Simulation summary

Compound; Symmetry; Functional; Result
monoclinic lanthanum rhenium osmium boride (La2ReOs2B5); C2, No. 5; DFT (r2SCAN); "magnitude of the Re quadrupole coupling constant 2546 MHz; highest nuclear quadrupole resonance frequency of rhenium 732 MHz"
rhombohedral intermetallic CaLa2Ni8Pt; R-3m, No. 166; DFT (r2SCAN); "magnitude of the La quadrupole coupling constant 12.4 MHz; highest nuclear quadrupole resonance frequency of lanthanum 2.65 MHz"
K3NaZr2Te6; C2/m; r2SCAN+rVV10; "magnitude of the Zr quadrupole coupling constant 3.66 MHz; highest nuclear quadrupole resonance frequency of zirconium 1.07 MHz"
ScZrGe2; Amm2; DFT (r2SCAN); "magnitude of the Zr quadrupole coupling constant 3.14 MHz; highest nuclear quadrupole resonance frequency of zirconium 0.843 MHz"
orthorhombic C3H10Mn2N2Se2; Cmc21, No. 36; r2SCAN+rVV10; "magnitude of the Mn quadrupole coupling constant 17.0 MHz; highest nuclear quadrupole resonance frequency of manganese 4.83 MHz; principal component of the electric field gradient at the selenium site 1.40 ×10²¹ V/m²; (Vxx − Vyy)/Vzz at the Se site 0.85"
monoclinic GaSi3C3N; Pm, No. 6; DFT (r2SCAN); "magnitude of the N quadrupole coupling constant 0.476 MHz; highest nuclear quadrupole resonance frequency of nitrogen 0.472 MHz"
tetragonal titanium nickel tin antimonide (Ti2Ni2SnSb); I-42d, No. 122; DFT (r2SCAN); "magnitude of the Ni quadrupole coupling constant 3.56 MHz; highest nuclear quadrupole resonance frequency of nickel 2.01 MHz; principal component of the electric field gradient at the tin site -0.70 ×10²¹ V/m²; (Vxx − Vyy)/Vzz at the Sn site 0.00; principal component of the electric field gradient at the antimony site 0.97 ×10²¹ V/m²; (Vxx − Vyy)/Vzz at the Sb site 0.00"
trigonal calcium scandium ruthenium oxide (CaScRuO6); P-31c, No. 163; DFT (r2SCAN); "magnitude of the Sc quadrupole coupling constant 6.54 MHz; highest nuclear quadrupole resonance frequency of scandium 1.40 MHz; principal component of the electric field gradient at the ruthenium site 3.01 ×10²¹ V/m²; (Vxx − Vyy)/Vzz at the Ru site 0.00; magnitude of the Ru quadrupole coupling constant 33.4 MHz; highest nuclear quadrupole resonance frequency of ruthenium 10.0 MHz"
tetragonal strontium zinc arsenide (SrZn2As2); I4/mmm, No. 139; DFT (r2SCAN); "magnitude of the Zn quadrupole coupling constant 1.18 MHz; highest nuclear quadrupole resonance frequency of zinc 0.353 MHz; principal component of the electric field gradient at the arsenic site 2.13 ×10²¹ V/m²; (Vxx − Vyy)/Vzz at the As site 0.00; magnitude of the As quadrupole coupling constant 16.0 MHz; highest nuclear quadrupole resonance frequency of arsenic 7.99 MHz"
SrPdSn2; Cmcm; DFT (r2SCAN); "magnitude of the Pd quadrupole coupling constant 49.0 MHz; highest nuclear quadrupole resonance frequency of palladium 14.5 MHz"
trigonal cesium lithium cerium chloride (CsLiCeCl6); P-31c, No. 163; r2SCAN+rVV10; "magnitude of the Li quadrupole coupling constant 0.014 MHz; highest nuclear quadrupole resonance frequency of lithium 0.007 MHz; principal component of the electric field gradient at the cerium site 0.55 ×10²¹ V/m²; (Vxx − Vyy)/Vzz at the Ce site 0.00; principal component of the electric field gradient at the chlorine site 3.37 ×10²¹ V/m²; (Vxx − Vyy)/Vzz at the Cl site 0.61"
Bi2ZnCrO6; Cm; r2SCAN+U; "magnitude of the Zn quadrupole coupling constant 10.1 MHz; highest nuclear quadrupole resonance frequency of zinc 2.79 MHz; principal component of the electric field gradient at the chromium site -7.38 ×10²¹ V/m²; (Vxx − Vyy)/Vzz at the Cr site 0.48; magnitude of the Cr quadrupole coupling constant 26.8 MHz; highest nuclear quadrupole resonance frequency of chromium 13.9 MHz"
hexagonal calcium platinum boride (CaPt3B); P-6m2, No. 187; DFT (r2SCAN); "magnitude of the B quadrupole coupling constant 0.499 MHz; highest nuclear quadrupole resonance frequency of boron 0.250 MHz"
cubic hafnium nickel aluminum nitride (Hf3NiAl2N); Fd-3m, No. 227; DFT (r2SCAN); "magnitude of the Ni quadrupole coupling constant 10.3 MHz; highest nuclear quadrupole resonance frequency of nickel 5.14 MHz; principal component of the electric field gradient at the aluminum site -0.22 ×10²¹ V/m²; (Vxx − Vyy)/Vzz at the Al site 0.00; magnitude of the Al quadrupole coupling constant 0.783 MHz; highest nuclear quadrupole resonance frequency of aluminum 0.235 MHz"
tetragonal intermetallic TiMnRu2; P4/mmm, No. 123; DFT (r2SCAN); "magnitude of the Mn quadrupole coupling constant 1.11 MHz; highest nuclear quadrupole resonance frequency of manganese 0.334 MHz; principal component of the electric field gradient at the ruthenium site -2.77 ×10²¹ V/m²; (Vxx − Vyy)/Vzz at the Ru site 0.28; magnitude of the Ru quadrupole coupling constant 30.8 MHz; highest nuclear quadrupole resonance frequency of ruthenium 9.10 MHz"
InSnVCl6; P312; r2SCAN+U+rVV10; "magnitude of the Cl quadrupole coupling constant 16.8 MHz; highest nuclear quadrupole resonance frequency of chlorine 8.81 MHz"
tetragonal ditantalum boride; I4/mcm, No. 140; DFT (r2SCAN); "magnitude of the B quadrupole coupling constant 1.33 MHz; highest nuclear quadrupole resonance frequency of boron 0.663 MHz"
triclinic CaCuP2O7; P-1, No. 2; r2SCAN+U; "magnitude of the Cu quadrupole coupling constant 95.6 MHz; highest nuclear quadrupole resonance frequency of copper 47.9 MHz"
monoclinic KGeBrF2; P21/m, No. 11; r2SCAN+rVV10; "magnitude of the Ge quadrupole coupling constant 82.3 MHz; highest nuclear quadrupole resonance frequency of germanium 13.6 MHz; principal component of the electric field gradient at the bromine site 22.4 ×10²¹ V/m²; (Vxx − Vyy)/Vzz at the Br site 0.05; magnitude of the Br quadrupole coupling constant 167 MHz; highest nuclear quadrupole resonance frequency of bromine 83.5 MHz"
TaVMo2B4; Amm2; DFT (r2SCAN); "magnitude of the V quadrupole coupling constant 0.683 MHz; highest nuclear quadrupole resonance frequency of vanadium 0.145 MHz; principal component of the electric field gradient at the molybdenum site -2.95 ×10²¹ V/m²; (Vxx − Vyy)/Vzz at the Mo site 0.95; magnitude of the Mo quadrupole coupling constant 1.57 MHz; highest nuclear quadrupole resonance frequency of molybdenum 0.418 MHz"
monoclinic La6AsSe3S2; C2/m, No. 12; r2SCAN+rVV10; "magnitude of the S quadrupole coupling constant 0.604 MHz; highest nuclear quadrupole resonance frequency of sulfur 0.315 MHz"
triclinic potassium mercury cobalt chloride (KHgCo2Cl8); P-1, No. 2; r2SCAN+U+rVV10; "magnitude of the Co quadrupole coupling constant 51.1 MHz; highest nuclear quadrupole resonance frequency of cobalt 10.9 MHz"
orthorhombic intermetallic LaRuSn2; Cmcm, No. 63; DFT (r2SCAN); "magnitude of the Ru quadrupole coupling constant 10.6 MHz; highest nuclear quadrupole resonance frequency of ruthenium 2.88 MHz"
Li8ZrO6; R-3; DFT (r2SCAN); "magnitude of the O quadrupole coupling constant 0.783 MHz; highest nuclear quadrupole resonance frequency of oxygen 0.220 MHz"